LiCu₃Zr₂O₆ (C2/m) by DFT-r2SCAN => volume 13 Å3/atom
CuPdVO₆ (P-42₁m) by DFT-r2SCAN => volume 10 Å3/atom
NbMo₃C₃ (Pm-3m) by DFT-r2SCAN => volume 12 Å3/atom
LaGaSn (P3m1) by DFT-r2SCAN => volume 27 Å3/atom
Ti2CCl2 (R-3m) by r2SCAN+rVV10 => volume 15 Å3/atom
Ag6Ti2SnS9 (R3) by DFT-r2SCAN => volume 20 Å3/atom
La3N4H3 (I4mm) by DFT-r2SCAN => volume 15 Å3/atom
Ba3HfNb4O15 (P4bm) by DFT-r2SCAN => volume 14 Å3/atom
GdPaZr₄O₁₂ (C2/m) by DFT-r2SCAN => volume 12 Å3/atom
CaTa₂O₄ (Pmm2) by DFT-r2SCAN => volume 13 Å3/atom
AcRhSi₃ (Cmmm) by DFT-r2SCAN => volume 20 Å3/atom
SrIrIn2 (Cmcm) by rev-vdW-DF2 => volume 24 Å3/atom
NiPd₂ (P-3m1) by DFT-r2SCAN => volume 14 Å3/atom
Zr₃TiGe₅ (P6₃/mcm) by DFT-r2SCAN => volume 18 Å3/atom
YAuO₂ (R-3m) by HSEsol => volume 16 Å3/atom
W₈SnBi (P4/mmm) by r2SCAN+rVV10 => volume 18 Å3/atom